First-principles data

baddeleyite (ZrO2), Tc_Zr center, net spin 1 μB at charge +2 and 2 μB at charge +1 / r²SCAN + one-dimensional multiphonon theory with HSE06 coupling (remark: the host also self-traps holes; such values missed their lab check badly, and real capture can be far faster) / direct multiphonon capture cross-section at 300 K (hole capture at charge +1): 4.9e-18 cm²
Re on W's site in amorphous W50Si20N30, mean over sites / PBEsol on r²SCAN geometries (remark: not checked against measurements; a learned potential made the glass; sites were chosen for an easy hop of the host's atom) / binding energy to a neighbouring W vacancy (positive if they attract): -0.04 eV / barrier to hop into a neighbouring W vacancy: 1.21 eV / activation energy of the vacancy hop relative to W's own (barrier difference less binding): -0.01 eV
gaseous Ga(SiHClCH3)(CH3)2 / ωB97X-D3(BJ) / dipole moment: 2.40 D
a-In-Ga-O (cation ratio In:Ga = 1:2), O atom (bonded to 1 In and 2 Ga; 2.83 Å from the defect) at an O vacancy holding one H (charge +1; as H on metal; the missing O was bonded to 1 In and 3 Ga; nearest metals Ga at 1.9 Å, Ga at 1.9 Å, Ga at 2.4 Å, In at 2.7 Å and Ga at 3.2 Å) / DFT (r2SCAN) (remark: not checked against measurements; a learned potential made the glass; without the cell's charged background, about 0.2 eV higher per unit of positive charge; with the core hole its sign may differ) / initial-state O 1s binding-energy shift (relative to its element's mean in the defect-free film): -0.17 eV / initial-state O 1s binding-energy shift (relative to the same atom without the defect): 0.05 eV
cyclo[CH2CH2CH2CH2CH2CH2]* → cyclo[CH2CH2CH2CH2CH2CH]* + H* step on tetragonal MoSi2(110) (Mo/Si termination) / harmonic transition-state theory on optB88-vdW//rev-vdW-DF2 (remark: the same calculation in rev-vdW-DF2 missed its lab check on barriers) / log10 of the forward rate constant in s⁻¹ (200 °C): 1.9 / log10 of the forward rate constant in s⁻¹ (300 °C): 3.8 / log10 of the forward rate constant in s⁻¹ (400 °C): 5.1 / log10 of the backward rate constant in s⁻¹ (300 °C, per site at unit coverages): 6.2 / log10 of the reaction probability per collision from the gas (300 °C): -5.6
beta-Ga2O3, vanadium atom occupying a Ga lattice site, in its lowest form at each charge / DD-r²SCAN (remark: the supercell may bias an open shell's anisotropy; not checked against measurements) / lowest principal value of the elastic dipole (positive if it expands the crystal) (charge +1, Fermi level at the valence band top): -2.0 eV / middle principal value of the elastic dipole (positive if it expands the crystal) (charge +1, Fermi level at the valence band top): -0.5 eV / highest principal value of the elastic dipole (positive if it expands the crystal) (charge +1, Fermi level at the valence band top): 0.8 eV
otherwise bare InN(10-10), reaction C2H5* + H* → C2H6(g) (recombinative desorption) at two bonded surface atoms (In-C2H5 and N-H), 1.61 nm² cell / transition-state theory on HSE06-D3(BJ)//r²SCAN+rVV10 (remark: r2SCAN+rVV10 missed its lab check on barriers) / log10 of the rate constant of crossing the barrier in s⁻¹ (400 °C): -4.3 / log10 of the rate constant of crossing the barrier in s⁻¹ (550 °C): -1.1 / log10 of the rate constant of crossing the barrier in s⁻¹ (700 °C): 1.2
non-crystalline Al2O3 layer over a non-crystalline SiO2 underlayer, Al atom (bonded to 2 H at 1.75 to 1.87 Å and 4 O at 1.84 to 1.91 Å; bonded to the added H; 0.3 Å into the amorphous Al2O3 from the interface) at an O vacancy with added 2 H (charge 0; 1.3 Å into the amorphous Al2O3 from the interface) in a stack / HSE06 ΔSCF (remark: atoms' shifts narrowly missed their lab check; one small model of the interface; the frozen core made Al's shifts 12% off in test molecules) / core-level Al 2p binding-energy shift (relative to the mean line inside the amorphous Al2O3 without the defect): 0.03 eV
V_O with added S near the a-Al2O3/a-In3GaZn2O8 interface, 0.4 Å into the amorphous In3GaZn2O8 from interface 1 / TASK (remark: one site in one model; a metastable level in HSE06; the glass itself may hold the carrier; the passivant doesn't stay bonded at the defect; includes a wider rearrangement of the stack; an unsure charge correction; its depth differs with its charge; the same calculation in HSE06 missed its lab check) / transition level above valence band of amorphous In3GaZn2O8 (+6/+5): 1.20 eV / transition level above valence band of amorphous In3GaZn2O8 (+5/+4): 1.25 eV
a-In-Zn-O (cation ratio In:Zn = 2:1), O atom (bonded to 2 In and 1 Zn; 3.87 Å from the defect) at an O vacancy (charge +2; the missing O was bonded to 3 In and 1 Zn; nearest metals In at 2.0 Å, Zn at 2.4 Å, In at 2.5 Å, In at 2.6 Å and Zn at 3.2 Å) / LAK on r²SCAN geometries (remark: such values missed their lab check; a learned potential made the glass) / quadrupole coupling C_Q of ¹⁷O: 4.51 MHz
a single Mg adatom at an A step (with a square microfacet) of Ru(0001) / transition-state theory on r²SCAN+rVV10 with PBEsol's prefactor (remark: this method missed its lab check on barriers; the slab's magnetism may be an artefact) / rate per path of hopping along the step's foot (25 °C): 4.6e+07 s⁻¹ / rate per path of hopping along the step's foot (100 °C): 4.6e+08 s⁻¹ / rate per path of hopping along the step's foot (250 °C): 6.3e+09 s⁻¹ / rate per path of hopping along the step's foot (400 °C): 2.7e+10 s⁻¹
Ti(CH3)Cl3* → TiCl3* + CH3* on Si/Ti-terminated Ti5Si3(0001) / RPBE//rev-vdW-DF2 (remark: this method puts whole depositions too far uphill; the program warned about an electronic state) / reaction energy (each species adsorbed separately): -1.68 eV